When rock-salt NiH is calculated with PW91, the avg. Fermi velocity v$_{F}$ is 4.097 10⁵ m/s.

When the (10-10) surface of TaNb2N3 (space group P-62m) (13.4 Å film) is calculated with PBE, the workfunction is 3.98 eV.

When NbMoCN (space group P6$_{3}$mc) is calculated with PET-MAD-S 1.6 (machine-learned potential), the lowest optical phonon frequency at Γ (imaginary shown as negative) is 110.4 1/cm.

We ran PBEsol on the (1 1 0) B2 LuAu surface (space group Pm$\bar{3}$m) (12.3 Å film) and found that its surface energy per unit area is 1.19 J m⁻².

We ran AM05 on the (0 0 1) TiO$_{2}$ surface (space group Pnma) (4.5 Å film) and found that its electron affinity is 3.90 eV. In experiments on TiO2 (rutile, P42/mnm), the electron affinity is 4 eV.

When Pt3Ag2 (space group C2/m) is calculated with PBEsol (remark: without LO-TO splitting), the highest phonon wavenumber at q = 0 (without LO–TO splitting) is 194 1/cm.

We ran PBEsol on A15 Nb$_{3}$Ir and found that its density of states N(E) averaged over approximately E$_{F}$ ± 0.4 eV is 0.761 states/eV per atom.

We ran r²SCAN on PdNiSi (space group P$\bar{6}$2m) (remark: doubtful: it includes the strain energy of another functional's geometry) and found that its formation energy from the elements is -0.61 eV atom⁻¹.

We ran PBE+D3(BJ) on neutral H in an interstitial position (H$_{\mathrm{i}}$) in TiVI$_{6}$ (space group P$\bar{3}$1m) (24-atom cell, from the pure elements) and found that its formation energy is 0.93 eV.

We ran HSE06 on substitutional Hf on the Pt site (HfPt) in a sheet of PtSe$_{2}$ (1 in 12) and found that its theoretical largest E$_{g}$ near the Fermi energy is 1.745 eV and its theoretical energy gap between occupied and unoccupied states is 1.745 eV.

We ran LDA on neutral Li in an interstitial position (Li$_{\mathrm{i}}$) in Sn$_{2}$SiC (space group R3m) (28-atom cell) and found that its maximum host-atom displacement Δr$_{max}$ is 0.160 Å.

We ran PBE on the (11$\bar{2}$0) MgPbSSe surface (space group R3m) (6.1 Å film) and found that its ionisation energy is 4.57 eV.